Ta(NtBu)(NEt2)3 adsorbed on bare bixbyite In2O3(111), coverage 0.56 per nm², intact / rev-vdW-DF2//r²SCAN+rVV10 (remark: not checked against measurements) / adsorbate binding energy Eb (more negative = stronger binding): -1.84 eV
Ir(hfac)(CO)2 adsorbed on Ir(111) precovered with 5.0 O per nm², 1.61 nm² cell, hfac: hexafluoroacetylacetonate / RPBE//rev-vdW-DF2 (remark: the same calculation in rev-vdW-DF2 missed its lab check on clean surfaces) / adsorption energy ΔE_ads (exothermic negative): -0.18 eV / ΔΔE_ads vs. clean surface (positive = weaker binding): -0.11 eV
CH3CN adsorbed on Si-terminated CoSi2(111) precovered with 16.1 Si per nm², 1.12 nm² cell / r²SCAN+rVV10//rev-vdW-DF2 (remark: the same calculation in rev-vdW-DF2 missed its lab check on clean surfaces) / adsorption energy ΔE_ads (exothermic negative): -1.10 eV / ΔΔE_ads vs. clean surface (positive = weaker binding): 0.41 eV
SiHCl3 adsorbed on Ni/Si-terminated NiSi(111) precovered with 7.8 Ni per nm², 1.16 nm² cell / RPBE//rev-vdW-DF2 (remark: the same calculation in rev-vdW-DF2 missed its lab check on clean surfaces; an adsorbed state may be short-lived; it may split as it lands) / adsorption energy ΔE_ads (exothermic negative): -0.60 eV
Si2Cl6 adsorbed at the bare (110) facet of GaAs, coverage 0.74 per nm², intact / RPBE-D3//r²SCAN+rVV10 (remark: the same calculation in r2SCAN+rVV10 missed its lab check; at best metastable, as a reacted form is lower in r2SCAN+rVV10) / adsorbate binding energy Eb (more negative = stronger binding): -0.52 eV
N2 on Mo(321) with 12.6 preadsorbed NH per nm², 1.11 nm² cell / r²SCAN+rVV10//rev-vdW-DF2 (remark: the same calculation in rev-vdW-DF2 missed its lab check on clean surfaces) / adsorption energy ΔE_ads (exothermic negative): -0.76 eV / ΔΔE_ads vs. clean surface (positive = weaker binding): 1.27 eV
HCOOH on aminated monoclinic-phase HfO2(001), 3.8 μ₂-NH2 and 3.8 μ₂-OH per nm², coverage 0.95 per nm², intact / RPBE-D3//r²SCAN+rVV10 (remark: not checked against measurements; the surface is metastable, as it has a lower form; at best metastable, as a reacted form is lower in r2SCAN+rVV10) / adsorbate binding energy Eb (more negative = stronger binding): -0.67 eV
AsH3 on unpassivated, bare Pd(111), coverage 0.95 per nm², intact / RPBE (remark: the same calculation in r2SCAN+rVV10 missed its lab check; at best metastable, as a reacted form is lower in r2SCAN+rVV10) / adsorbate binding energy Eb (more negative = stronger binding): -0.56 eV